Simulation summary

## Cu3Ga in Pm-3m
DFT (PBE) results
ρ: 8.441 g/cm3
mean NN distance: 2.626 Å
unit cell dimension a: 3.714 Å
average distance from the Ga site to its 12 nearest neighbors: 2.626 Å

## MnCoY2O6 in P-6m2
DFT (PBE) results
ρ: 5.163 g/cm3
mean NN distance: 1.981 Å
unit cell dimension a: 3.552 Å
c-axis lattice parameter: 11.41 Å
average distance from the Co site to its 5 nearest neighbors: 1.975 Å